Computed values

formula; case; functional; remark; E_seg (vs. middle of the slab, negative = favorable) [eV per Si]
slab model of the tetragonal Hf0.5Zr0.5O2 (101) surface (P42/nmc, free-standing, 6 cation layers); indexed on a 3.6 × 3.6 × 5.2 Å cell, Hf and Zr in alternate planes, with 2 H2O taken up on each face, doped with 1 Si for Hf per 45 Å² cell, dopants in the outermost cation layer at the face with the higher vacuum level before doping; one-shot HSE06 on r²SCAN+rVV10 orbitals and geometries; the same calculation in r2SCAN+rVV10 missed its lab check; -0.548
a free-standing (101) film of 6 cation layers cut from tetragonal (P42/nmc) ZrO2; indexed on a 3.6 × 3.6 × 5.2 Å cell, with 2 H2O taken up on each face, doped with 1 Si for Zr per 45 Å² cell, dopants in the outermost cation layer; one-shot HSE06 on r²SCAN+rVV10 orbitals and geometries; the same calculation in r2SCAN+rVV10 missed its lab check; -0.744
isolated slab with 6 metal-atom layers built from bulk P21/c HfO2 in the (-111) orientation; with 2 H2O taken up on each face, doped with 1 Si for Hf per 44 Å² cell, dopants in the outermost cation layer; LDA on r²SCAN+rVV10 geometries; "the same calculation in r2SCAN+rVV10 missed its lab check; includes a lasting rearrangement of the host"; -1.350
substrate-free TiO2 film (tetragonal rutile, P42/mnm) with (110) orientation and 6 layers of cations; 2×1 cell, bare, doped with 1 Si for Ti per 38 Å² cell, dopants in the second cation layer; one-shot HSE06 on r²SCAN+rVV10 orbitals and geometries; the same calculation in r2SCAN+rVV10 missed its lab check; -0.061